First-principles data

An In atom (bonded to 6 O at 2.12 to 2.23 Å) in amorphous In-Zn oxide (In:Zn = 5:1) (defect-free, quenched sample 7) was studied in r2SCAN with semicore states (remark: such values missed their lab check, which had only other elements; a learned potential made the glass), where its quadrupole coupling C_Q of ¹¹⁵In equals 183 MHz.
Within HSE06 on r2SCAN geometries, an In atom (bonded to 5 O; 3.70 Å from the defect) at interstitial H (charge -1; as a hydroxyl; nearest metals Ga at 2.5 Å, In at 2.6 Å, In at 2.7 Å, Ga at 2.8 Å and In at 3.5 Å) in amorphous ternary oxide containing indium and gallium in a mole ratio of 2 to 1 (remark: such values missed their lab check, which had only other elements; a learned potential made the glass; it may ionize in a larger cell; metals trap two of the electrons, and in HSE06 such forms are almost never as stable as charge +1) is found to have a quadrupole coupling C_Q of ¹¹⁵In of -384 MHz.
Within r2SCAN meta-GGA, an In atom (bonded to 6 O; 3.95 Å from the defect) at an O vacancy (charge +2; the missing O was bonded to 3 In; nearest metals In at 2.2 Å, In at 2.3 Å, In at 2.4 Å, In at 3.1 Å and In at 3.2 Å) in glassy In2O3 (remark: such values missed their lab check, which had only other elements; a learned potential made the glass) is found to have a quadrupole coupling C_Q of ¹¹⁵In of -200 MHz and a field-gradient asymmetry η of 0.09.
An In atom (bonded to 5 O at 2.11 to 2.25 Å) in amorphous InGaZnO_x (In/Ga/Zn molar ratio 2/1/3) (defect-free, quenched sample 4) was studied in r2SCAN with semicore states (remark: such values missed their lab check, which had only other elements; a learned potential made the glass), where its quadrupole coupling C_Q of ¹¹⁵In equals 240 MHz.
Within LAK on r2SCAN geometries, an In atom (bonded to 5 O and 1 H; to 5 O without the defect; 2.21 Å from the defect) at an O vacancy holding one H (charge +1; as H on metal; the missing O was bonded to 1 In and 2 Zn; nearest metals Zn at 1.7 Å, Zn at 1.9 Å, In at 2.2 Å, Zn at 3.3 Å and Zn at 3.5 Å) in amorphous ternary oxide containing indium and zinc in a mole ratio of 1 to 1 (remark: such values missed their lab check, which had only other elements; a learned potential made the glass) is found to have a quadrupole coupling C_Q of ¹¹⁵In of 313 MHz.
An In atom (bonded to 5 O; to 6 O without the defect; 2.00 Å from the defect) at an O vacancy (charge +2; the missing O was bonded to 3 In and 1 Zn; nearest metals In at 2.0 Å, Zn at 2.2 Å, In at 2.2 Å, In at 2.9 Å and Zn at 3.1 Å) in amorphous In-Ga-Zn oxide (In:Ga:Zn = 10:1:1) was studied in r2SCAN meta-GGA (remark: such values missed their lab check, which had only other elements; a learned potential made the glass; includes a lasting rearrangement of the glass; the sign means little, as η is near 1), where its quadrupole coupling C_Q of ¹¹⁵In equals 314 MHz and its field-gradient asymmetry η equals 0.90.
An In atom (bonded to 5 O; to 6 O without the defect; 3.94 Å from the defect) at an O vacancy (charge +2; the missing O was bonded to 3 In and 1 Zn; nearest metals In at 2.3 Å, Zn at 2.4 Å, In at 2.7 Å, In at 2.8 Å and In at 3.0 Å) in amorphous ternary oxide containing indium and zinc in a mole ratio of 2 to 1 was studied in r2SCAN meta-GGA (remark: such values missed their lab check, which had only other elements; a learned potential made the glass; includes a lasting rearrangement of the glass), where its quadrupole coupling C_Q of ¹¹⁵In equals 259 MHz and its field-gradient asymmetry η equals 0.44.
Within r2SCAN meta-GGA, an In atom (bonded to 4 O; to 5 O without the defect; 2.15 Å from the defect) at an O vacancy with one H 3.0 Å away (charge +1; as H on metal; the missing O was bonded to 2 In and 2 Ga; the metals nearest to the vacant site are In at 2.2 Å, Ga at 2.4 Å, Ga at 2.4 Å, In at 2.8 Å and Ga at 3.4 Å) in amorphous ternary oxide containing indium and gallium in a mole ratio of 1 to 1 (remark: such values missed their lab check, which had only other elements; a learned potential made the glass) is found to have a quadrupole coupling C_Q of ¹¹⁵In of -137 MHz and a field-gradient asymmetry η of 0.17.
Within HSE06 on r2SCAN geometries, an In atom (bonded to 5 O; to 6 O without the defect; 3.15 Å from the defect) at interstitial H (charge +1; as a hydroxyl; nearest metals In at 2.5 Å, In at 2.6 Å, Zn at 2.6 Å, In at 2.7 Å and Zn at 2.7 Å) in amorphous InGaZnO_x (In/Ga/Zn molar ratio 5/1/3) (remark: such values missed their lab check, which had only other elements; a learned potential made the glass) is found to have a quadrupole coupling C_Q of ¹¹⁵In of -105 MHz.
Within r2SCAN with semicore states, an In atom (bonded to 6 O at 2.10 to 2.36 Å) in amorphous ternary oxide containing indium and gallium in a mole ratio of 1 to 5 (defect-free, quenched sample 5) (remark: such values missed their lab check, which had only other elements; a learned potential made the glass) is found to have a quadrupole coupling C_Q of ¹¹⁵In of 189 MHz.
Within LAK on r2SCAN geometries, an In atom (bonded to 6 O; to 5 O without the defect; 2.96 Å from the defect) at interstitial H (charge -1; as H on metal; nearest metals Ga at 1.6 Å, Ga at 1.8 Å, Ga at 2.8 Å, In at 3.0 Å and Ga at 3.2 Å) in amorphous InGaZnO_x (In/Ga/Zn molar ratio 1/2/1) (remark: such values missed their lab check, which had only other elements; a learned potential made the glass; usually not the lowest form at this charge; the sign means little, as η is near 1) is found to have a quadrupole coupling C_Q of ¹¹⁵In of -238 MHz.
An In atom (bonded to 5 O at 2.07 to 2.19 Å) (the lower in coupling of 2 such) in amorphous InGaZnO_x (In/Ga/Zn molar ratio 3/2/1) (defect-free, quenched sample 6) was studied in LAK on r2SCAN geometries (remark: such values missed their lab check, which had only other elements; a learned potential made the glass), where its quadrupole coupling C_Q of ¹¹⁵In equals -88 MHz.